free pair of neutral rubidium and iridium atoms, pair energy minus the sum of the isolated-atom energies, lowest state found by scalar-relativistic PBE0 (remark: not checked against measurements) -> V(r = 0.8 Å) 607.8 eV, V(r = 0.9 Å) 371.4 eV, V(r = 1 Å) 228.5 eV
free pair of neutral carbon and aluminum atoms, pair energy minus the sum of the isolated-atom energies, lowest state found by scalar-relativistic ωB97M-V (remark: not checked against measurements) -> V(r = 1.3 Å) 4.531 eV, V(r = 1.4 Å) 1.534 eV, V(r = 1.5 Å) -0.485 eV, V(r = 1.6 Å) -1.943 eV
free pair of neutral silver and cesium atoms, pair energy minus the sum of the isolated-atom energies, lowest state found by scalar-relativistic PBE0 (remark: not checked against measurements) -> V(r = 0.35 Å) 9395.1 eV, V(r = 0.4 Å) 6544.8 eV, V(r = 0.45 Å) 4740.1 eV, V(r = 0.5 Å) 3509.8 eV, V(r = 0.6 Å) 1979.5 eV, V(r = 0.7 Å) 1155.5 eV
free pair of neutral lanthanum and tungsten atoms, pair energy minus the sum of the isolated-atom energies, lowest state found by scalar-relativistic CCSD(T) (remark: not checked against measurements; lacks spin-orbit coupling, which matters here; less sure, as one determinant describes the pair poorly) -> V(r = 2.2 Å) -2.811 eV
an isolated pair of neutral Tc and Hg atoms, lowest electronic state found, relative to the separate atoms by scalar-relativistic ωB97M-V (remark: not checked against measurements) -> V(r = 1.5 Å) 34.77 eV, V(r = 1.6 Å) 23.97 eV, V(r = 1.8 Å) 10.89 eV, V(r = 2 Å) 4.714 eV, V(r = 2.2 Å) 1.945 eV, V(r = 2.4 Å) 0.651 eV
free pair of neutral nickel and barium atoms, pair energy minus the sum of the isolated-atom energies, lowest state found by scalar-relativistic LDA (remark: not checked against measurements) -> V(r = 0.7 Å) 701.2 eV, V(r = 0.8 Å) 413.7 eV, V(r = 0.9 Å) 243.0 eV, V(r = 1 Å) 143.7 eV, V(r = 1.1 Å) 85.97 eV, V(r = 1.2 Å) 51.64 eV
free pair of neutral zirconium and bismuth atoms, pair energy minus the sum of the isolated-atom energies, lowest state found by scalar-relativistic PBE0 (remark: not checked against measurements; lacks spin-orbit coupling, which matters here) -> V(r = 1.8 Å) 11.85 eV, V(r = 2 Å) 3.699 eV, V(r = 2.2 Å) -0.350 eV, V(r = 2.4 Å) -1.915 eV
an isolated pair of neutral Ru and Sb atoms, lowest electronic state found, relative to the separate atoms by scalar-relativistic PBE0 (remark: not checked against measurements) -> V(r = 0.8 Å) 623.1 eV, V(r = 0.9 Å) 390.8 eV, V(r = 1 Å) 252.6 eV, V(r = 1.1 Å) 165.1 eV, V(r = 1.2 Å) 108.2 eV, V(r = 1.3 Å) 70.50 eV
free pair of neutral krypton and gold atoms, pair energy minus the sum of the isolated-atom energies, lowest state found by scalar-relativistic PBE0 (remark: not checked against measurements) -> V(r = 2.4 Å) 0.600 eV, V(r = 2.6 Å) 0.273 eV, V(r = 2.8 Å) 0.122 eV, V(r = 3 Å) 0.049 eV
Ne + Ne system (two neutral atoms in free space), pair energy minus the sum of the isolated-atom energies, lowest state found by scalar-relativistic CCSD(T) (remark: the same calculation in r2SCAN missed its lab check on noble gases' repulsion below 80 eV) -> V(r = 2.4 Å) 0.044 eV, V(r = 2.6 Å) 0.012 eV
free pair of neutral phosphorus and tin atoms, pair energy minus the sum of the isolated-atom energies, lowest state found by scalar-relativistic MP2 (remark: not checked against measurements) -> V(r = 2 Å) -1.784 eV, V(r = 2.2 Å) -2.521 eV
an isolated pair of neutral Ar and Tl atoms, lowest electronic state found, relative to the separate atoms by scalar-relativistic PBE0 (remark: not checked against measurements; lacks spin-orbit coupling, which matters here) -> V(r = 2.8 Å) 0.264 eV, V(r = 3 Å) 0.113 eV, V(r = 3.25 Å) 0.029 eV
free pair of neutral magnesium and thallium atoms, pair energy minus the sum of the isolated-atom energies, lowest state found by scalar-relativistic LDA (remark: not checked against measurements; lacks spin-orbit coupling, which matters here) -> V(r = 2.6 Å) -0.578 eV, V(r = 2.8 Å) -0.703 eV
free pair of neutral manganese and rubidium atoms, pair energy minus the sum of the isolated-atom energies, lowest state found by scalar-relativistic Hartree-Fock (remark: not checked against measurements) -> V(r = 0.25 Å) 9597.8 eV, V(r = 0.3 Å) 6346.3 eV, V(r = 0.35 Å) 4276.6 eV, V(r = 0.4 Å) 2927.3 eV, V(r = 0.45 Å) 2084.1 eV, V(r = 0.5 Å) 1537.1 eV
an isolated pair of neutral V and Re atoms, lowest electronic state found, relative to the separate atoms by scalar-relativistic MP2 (remark: not checked against measurements) -> V(r = 0.35 Å) 6404.2 eV, V(r = 0.4 Å) 4358.6 eV, V(r = 0.45 Å) 3037.7 eV, V(r = 0.5 Å) 2174.5 eV, V(r = 0.6 Å) 1181.2 eV, V(r = 0.7 Å) 657.1 eV
free pair of neutral sulfur and lead atoms, pair energy minus the sum of the isolated-atom energies, lowest state found by scalar-relativistic r2SCAN (remark: not checked against measurements) -> V(r = 0.3 Å) 7717.8 eV, V(r = 0.35 Å) 5216.9 eV, V(r = 0.4 Å) 3637.1 eV, V(r = 0.45 Å) 2593.0 eV, V(r = 0.5 Å) 1893.1 eV, V(r = 0.6 Å) 1078.1 eV
an isolated pair of neutral Cl and Rh atoms, lowest electronic state found, relative to the separate atoms by scalar-relativistic ωB97M-V (remark: not checked against measurements) -> V(r = 2 Å) -3.208 eV
free pair of neutral argon and cadmium atoms, pair energy minus the sum of the isolated-atom energies, lowest state found by scalar-relativistic r2SCAN (remark: not checked against measurements; the basis may hold a barely bound electron too tightly) -> V(r = 0.45 Å) 2095.6 eV
free pair of neutral argon and cobalt atoms, pair energy minus the sum of the isolated-atom energies, lowest state found by scalar-relativistic r2SCAN (remark: not checked against measurements; r2SCAN's free Co atom has a configuration that isn't the lowest in CCSD(T)) -> V(r = 2.4 Å) 0.126 eV, V(r = 2.6 Å) 0.046 eV, V(r = 2.8 Å) 0.012 eV
free pair of neutral niobium and hafnium atoms, pair energy minus the sum of the isolated-atom energies, lowest state found by scalar-relativistic LDA (remark: not checked against measurements; lacks spin-orbit coupling, which matters here) -> V(r = 1.1 Å) 125.5 eV, V(r = 1.2 Å) 75.99 eV, V(r = 1.3 Å) 45.00 eV, V(r = 1.4 Å) 25.32 eV, V(r = 1.5 Å) 12.99 eV, V(r = 1.6 Å) 5.436 eV
free pair of neutral antimony and platinum atoms, pair energy minus the sum of the isolated-atom energies, lowest state found by scalar-relativistic CCSD(T) (remark: not checked against measurements) -> V(r = 0.9 Å) 510.1 eV, V(r = 1 Å) 323.9 eV, V(r = 1.1 Å) 208.3 eV
an isolated pair of neutral V and Pb atoms, lowest electronic state found, relative to the separate atoms by scalar-relativistic r2SCAN (remark: not checked against measurements) -> V(r = 0.3 Å) 10483.3 eV, V(r = 0.35 Å) 6993.6 eV, V(r = 0.4 Å) 4779.3 eV, V(r = 0.45 Å) 3379.8 eV, V(r = 0.5 Å) 2461.1 eV, V(r = 0.6 Å) 1363.1 eV
free pair of neutral phosphorus and iridium atoms, pair energy minus the sum of the isolated-atom energies, lowest state found by scalar-relativistic LDA (remark: not checked against measurements) -> V(r = 0.25 Å) 10662.0 eV, V(r = 0.3 Å) 6806.8 eV, V(r = 0.35 Å) 4564.2 eV, V(r = 0.4 Å) 3166.9 eV, V(r = 0.45 Å) 2241.2 eV, V(r = 0.5 Å) 1613.8 eV
free pair of neutral neon and ruthenium atoms, pair energy minus the sum of the isolated-atom energies, lowest state found by scalar-relativistic PBE0 (remark: not checked against measurements) -> V(r = 0.5 Å) 877.1 eV, V(r = 0.6 Å) 476.2 eV, V(r = 0.7 Å) 273.0 eV, V(r = 0.8 Å) 167.0 eV, V(r = 0.9 Å) 106.3 eV, V(r = 1 Å) 68.76 eV
free pair of neutral helium and sodium atoms, pair energy minus the sum of the isolated-atom energies, lowest state found by scalar-relativistic CCSD(T) (remark: not checked against measurements) -> V(r = 2 Å) 0.344 eV, V(r = 2.2 Å) 0.246 eV, V(r = 2.4 Å) 0.184 eV, V(r = 2.6 Å) 0.138 eV, V(r = 2.8 Å) 0.103 eV, V(r = 3 Å) 0.076 eV
free pair of neutral rhodium and thallium atoms, pair energy minus the sum of the isolated-atom energies, lowest state found by scalar-relativistic LDA (remark: not checked against measurements) -> V(r = 0.4 Å) 8132.1 eV, V(r = 0.45 Å) 5668.6 eV, V(r = 0.5 Å) 4070.8 eV, V(r = 0.6 Å) 2250.8 eV, V(r = 0.7 Å) 1296.9 eV, V(r = 0.8 Å) 762.1 eV
free pair of neutral strontium and tantalum atoms, pair energy minus the sum of the isolated-atom energies, lowest state found by scalar-relativistic CCSD(T) (remark: not checked against measurements; lacks spin-orbit coupling, which matters here) -> V(r = 1.8 Å) 8.344 eV, V(r = 2 Å) 3.760 eV, V(r = 2.6 Å) 0.114 eV
free pair of neutral magnesium and iron atoms, pair energy minus the sum of the isolated-atom energies, lowest state found by scalar-relativistic Hartree-Fock (remark: not checked against measurements) -> V(r = 0.15 Å) 10635.9 eV, V(r = 0.2 Å) 6061.0 eV, V(r = 0.25 Å) 3834.8 eV, V(r = 0.3 Å) 2590.5 eV, V(r = 0.35 Å) 1745.2 eV, V(r = 0.4 Å) 1206.2 eV
an isolated pair of neutral B and Tl atoms, lowest electronic state found, relative to the separate atoms by scalar-relativistic Hartree-Fock (remark: not checked against measurements; lacks spin-orbit coupling, which matters here) -> V(r = 1.4 Å) 10.64 eV, V(r = 1.5 Å) 6.857 eV, V(r = 1.6 Å) 4.226 eV, V(r = 1.8 Å) 1.206 eV, V(r = 2 Å) -0.031 eV
free pair of neutral helium and ruthenium atoms, pair energy minus the sum of the isolated-atom energies, lowest state found by scalar-relativistic Hartree-Fock (remark: not checked against measurements) -> V(r = 0.07 Å) 10366.1 eV, V(r = 0.1 Å) 6037.5 eV, V(r = 0.125 Å) 4170.3 eV, V(r = 0.15 Å) 3020.9 eV, V(r = 0.2 Å) 1768.9 eV, V(r = 0.25 Å) 1151.0 eV
free pair of neutral phosphorus and cadmium atoms, pair energy minus the sum of the isolated-atom energies, lowest state found by scalar-relativistic MP2 (remark: not checked against measurements) -> V(r = 0.7 Å) 475.4 eV, V(r = 0.8 Å) 290.0 eV, V(r = 0.9 Å) 176.3 eV, V(r = 1 Å) 109.6 eV, V(r = 1.1 Å) 69.76 eV, V(r = 1.2 Å) 45.48 eV
free pair of neutral lutetium and iridium atoms, pair energy minus the sum of the isolated-atom energies, lowest state found by scalar-relativistic r2SCAN (remark: not checked against measurements) -> V(r = 1 Å) 265.4 eV